DFT results

With PBE+D3(BJ), we obtain for CuScCl₂Br₂ [#8] a crystallographic density Dx of 3.821 g/cc, a ⟨dNN⟩ of 2.502 Å, a lattice parameter a of 12.37 Å, a lattice parameter b of 3.693 Å, a c-axis lattice parameter of 6.495 Å and a ∠(a, c) of the conventional cell of 96.36 deg. With GGA-PBEsol, we obtain for calcium indium oxide (Ca₂In₂O₅) [#15] a crystallographic density Dx of 5.304 g/cc, a ⟨dNN⟩ of 2.146 Å, a lattice parameter a of 9.862 Å, a lattice parameter b of 5.902 Å, a c-axis lattice parameter of 9.612 Å and a ∠(a, c) of the conventional cell of 119.2 deg. Calculations on hafnium zirconium titanium sulfide (HfZrTi₂S₈) [#89] with GGA-PBEsol yield a crystallographic density Dx of 4.543 g/cc, a ⟨dNN⟩ of 2.376 Å, a lattice parameter a of 6.187 Å, a c-axis lattice parameter of 5.938 Å and a mean distance between the S site and its first-shell neighbors of 2.322 Å. Calculations on IrNi3Cu2Al4 [P3m1] with GGA-PBEsol yield a crystallographic density Dx of 7.417 g/cc, a ⟨dNN⟩ of 2.391 Å, a lattice parameter a of 3.992 Å, a c-axis lattice parameter of 9.785 Å and an average distance from the Ir site to its 11 nearest neighbors of 2.595 Å. Calculations on CdZnGeO₄ [#74] with GGA-PBEsol yield a crystallographic density Dx of 6.382 g/cc, a ⟨dNN⟩ of 1.970 Å, a lattice parameter a of 6.032 Å, a lattice parameter b of 6.092 Å, a c-axis lattice parameter of 8.905 Å and an average distance from the Ge site to its 6 nearest neighbors of 1.966 Å. Calculations on the Ni-Rh compound NiRh₂ [#139] with GGA-PBEsol yield a crystallographic density Dx of 11.68 g/cc, a ⟨dNN⟩ of 2.557 Å, a lattice parameter a of 2.648 Å, a c-axis lattice parameter of 10.73 Å and an average distance from the Rh site to its 12 nearest neighbors of 2.619 Å. Calculations on Fe2CoPt [P2/m] with GGA-PBE yield a crystallographic density Dx of 11.84 g/cc, a ⟨dNN⟩ of 2.618 Å, a lattice parameter a of 4.512 Å, a lattice parameter b of 2.658 Å, a c-axis lattice parameter of 4.527 Å and a ∠(a, c) of the conventional cell of 109.2 deg. Experiment gives GeTe (R3m) a density of 6.14 g/cm³. Calculations on GeTe [Pnma] with rVV10 yield a crystallographic density Dx of 5.703 g/cc, a ⟨dNN⟩ of 2.893 Å, a lattice parameter a of 12.32 Å, a lattice parameter b of 4.281 Å, a c-axis lattice parameter of 4.420 Å and an average distance from the Te site to its 3 nearest neighbors of 2.900 Å.